First-principles data

We ran ωB97M-V/SMD//B3LYP-D4 on the aqueous cleavage of the In-O bond of In(OH)2(H2O)-OIn(OH)2(H2O) (a cluster model of In2O3) by HF with H3O⁺ (3 further explicit waters, etchant at 1 mol/L, its parts already together, a path on which the metal first binds the new group) (remark: this method missed its lab check; a structure keeps a stray imaginary mode; the metal has fewer neighbors than in many solids, so may react far more easily than its film; the metal may hold too few waters; ωB97M-V's barriers on metals are below measured ones; forms with a further bridge, which can be much lower, were left out) and found that its contribution of the gas-phase electronic energy to Δ‡G at T = 25 °C is 97.6 kJ/mol, its continuum solvation correction ΔΔG_solv to the free-energy barrier at 25 °C is -37.4 kJ/mol, its ZPE contribution to ΔG‡ at 25 °C is -10.2 kJ/mol, its thermal enthalpy term ΔH‡_therm of the Gibbs energy of activation at 25 °C is -2.8 kJ/mol and its ΔG‡ − ΔH‡ at 25 °C (entropic term, −TΔS‡) is 3.9 kJ/mol.

When F⁻-mediated splitting of In(OH)F(H2O)-NHIn(OH)2(H2O) (InN model cluster) at its In–N bond under aqueous conditions (3 extra explicit H2O, [etchant] = 1 M, incoming ligand coordinates to the metal first) is calculated with ωB97M-V/SMD//B3LYP-D4 (remark: this method missed its lab check; the metal has fewer neighbors than in many solids, so may react far more easily than its film; the metal may hold too few waters; ωB97M-V's barriers on metals are below measured ones; forms with a further bridge, which can be much lower, were left out), the contribution of the gas-phase electronic energy to Δ‡G at T = 25 °C is 22.6 kJ/mol, the ZPE contribution to ΔG‡ at 25 °C is 0.7 kJ/mol and the ΔG‡ − ΔH‡ at 25 °C (entropic term, −TΔS‡) is 1.0 kJ/mol.

When the aqueous cleavage of the Si-N bond of Si(CH3)(OH)2-NHSiH3 (a cluster model of SiCN) by water (helped by NH3) (3 further explicit waters, etchant at 1 mol/L, associative path) is calculated with ωB97M-V/SMD//B3LYP-D4 (remark: this method missed its lab check; ωB97M-V's Si-N barriers are far below those from measured etch rates), the contribution of the gas-phase electronic energy to Δ‡G at T = 25 °C is -18.8 kJ/mol, the continuum solvation correction ΔΔG_solv to the free-energy barrier at 25 °C is 26.2 kJ/mol, the ZPE contribution to ΔG‡ at 25 °C is 9.9 kJ/mol, the thermal enthalpy term ΔH‡_therm of the Gibbs energy of activation at 25 °C is -5.9 kJ/mol and the ΔG‡ − ΔH‡ at 25 °C (entropic term, −TΔS‡) is 69.3 kJ/mol.

When the aqueous cleavage of the Si-C bond of SiF3-CH2F (a cluster model of a low-k film, as made or after a plasma) by HF2⁻ (3 further explicit waters, etchant at 1 mol/L, associative path) is calculated with ωB97M-V/SMD//B3LYP-D4 (remark: this method missed its lab check), the contribution of the gas-phase electronic energy to Δ‡G at T = 25 °C is 164.8 kJ/mol, the continuum solvation correction ΔΔG_solv to the free-energy barrier at 25 °C is -67.7 kJ/mol, the ZPE contribution to ΔG‡ at 25 °C is -6.9 kJ/mol, the thermal enthalpy term ΔH‡_therm of the Gibbs energy of activation at 25 °C is -3.0 kJ/mol and the ΔG‡ − ΔH‡ at 25 °C (entropic term, −TΔS‡) is 8.2 kJ/mol.

When the Si–Br bond-breaking reaction of Si(SiH3)3–Br, a cluster model for Si following halogen-based etching, with HF2⁻(aq) (explicit solvation by 6 further H2O, 1 mol dm⁻³ etchant, by an associative mechanism) is calculated with ωB97M-V/SMD//B3LYP-D4 (remark: this method missed its lab check), the contribution of the gas-phase electronic energy to Δ‡G at T = 25 °C is -77.2 kJ/mol, the continuum solvation correction ΔΔG_solv to the free-energy barrier at 25 °C is 39.3 kJ/mol, the ZPE contribution to ΔG‡ at 25 °C is 7.4 kJ/mol, the thermal enthalpy term ΔH‡_therm of the Gibbs energy of activation at 25 °C is 3.3 kJ/mol and the ΔG‡ − ΔH‡ at 25 °C (entropic term, −TΔS‡) is 48.2 kJ/mol.

We ran ωB97M-V/SMD//B3LYP-D4 on the aqueous cleavage of the Si-N bond of Si(SiH3)2(NH2)-NHSiH3 (a cluster model of silicon-rich nitride) by H3PO4 (3 further explicit waters, etchant at 1 mol/L, associative path) (remark: this method missed its lab check; rough, as its top isn't a saddle; ωB97M-V's Si-N barriers are far below those from measured etch rates) and found that its contribution of the gas-phase electronic energy to Δ‡G at T = 25 °C is -2.5 kJ/mol, its continuum solvation correction ΔΔG_solv to the free-energy barrier at 25 °C is -48.8 kJ/mol, its ZPE contribution to ΔG‡ at 25 °C is 15.3 kJ/mol, its thermal enthalpy term ΔH‡_therm of the Gibbs energy of activation at 25 °C is -1.5 kJ/mol and its ΔG‡ − ΔH‡ at 25 °C (entropic term, −TΔS‡) is 56.6 kJ/mol.

We ran ωB97M-V/SMD//B3LYP-D4 on the wet chemical oxidation of the Ge-Si bond in SiGe (cluster model GeH2(SiH3)-SiH3) by aqueous H2O2 (1 extra explicit H2O, 1 M etchant, multistep oxidation) (remark: this method missed its lab check; ωB97M-V's barriers for Ge and SiGe are far above those from measured etch rates) and found that its contribution of the gas-phase electronic energy to Δ‡G at T = 25 °C is 130.7 kJ/mol, its continuum solvation correction ΔΔG_solv to the free-energy barrier at 25 °C is -41.8 kJ/mol, its ZPE contribution to ΔG‡ at 25 °C is 4.2 kJ/mol, its thermal enthalpy term ΔH‡_therm of the Gibbs energy of activation at 25 °C is -1.7 kJ/mol and its ΔG‡ − ΔH‡ at 25 °C (entropic term, −TΔS‡) is 48.9 kJ/mol.